{"formula": "a-In-Ga-O (cation ratio In:Ga = 1:1)", "case": "O atom (bonded to 2 In and 1 Ga; 3.89 Å from the defect) at an O vacancy (charge +2; the missing O was bonded to 1 In and 2 Ga; nearest metals Ga at 1.9 Å, Ga at 2.1 Å, In at 2.4 Å, In at 3.4 Å and In at 3.6 Å)", "xc": "HSE06 on r2SCAN geometries", "remark": "such values missed their lab check; a learned potential made the glass; the sign means little, as η is near 1", "electric quadrupole coupling constant C_Q of the O-17 nucleus [MHz]": 4.78}
{"formula": "Cl on O's site in amorphous In-Ga oxide (In:Ga = 2:1)", "case": "mean over sites", "xc": "HISS", "remark": "a learned potential made the glass; not checked against measurements; a lower hop is often missed; one hop doesn't show how mobile it is", "minimum Cl jump barrier, charge state +1 [eV]": 1.73}
{"formula": "bixbyite In2O3(111) ALD starting surface with 3.4 bridging hydroxyls (OH) per nm²", "case": "reaction O-GaEt2* + H2O → O-GaEt(OH)* + C2H6 (co-reactant's ligand exchange; following O-H* + GaEt3 → O-GaEt2* + C2H6; the grafted Ga is bonded to one O and one OH of the surface), A = 1.78 nm² per surface cell", "xc": "transition-state theory on rev-vdW-DF2//r2SCAN+rVV10", "remark": "r2SCAN+rVV10 missed its lab check on barriers; a higher saddle may lie on the way; the barrier may be largely the molecule's release from another site", "log10 of the reaction rate per free site in s⁻¹ from the gas at 1 Torr and 200 °C": -0.6, "log10 of the reaction rate per free site in s⁻¹ from the gas at 1 Torr and 300 °C": -0.2, "log10 of the reaction rate per free site in s⁻¹ from the gas at 1 Torr and 400 °C": 0.1, "log10 of the rate constant in s⁻¹ from the adsorbed state at 100 °C": -1.9, "log10 of the rate constant in s⁻¹ from the adsorbed state at 200 °C": 1.3, "log10 of the rate constant in s⁻¹ from the adsorbed state at 300 °C": 3.3}
{"formula": "Tm-doped antipolar orthorhombic Pbca ZrO2 with 18.8% Tm on the cation sites and 4.69% charge-compensating O vacancies on the O sites", "case": "no applied stress, one SQS realization with cell contents Zr26Tm6O61", "xc": "r2SCAN+rVV10", "remark": "a more distorted form of the stress-free antipolar phase is lower", "ECN of Tm": 6.5, "average bond length lav of Tm [angstrom]": 2.257, "ECN of Zr": 6.6, "average bond length lav of Zr [angstrom]": 2.143, "ECN of O": 3.4, "average bond length lav of O [angstrom]": 2.159}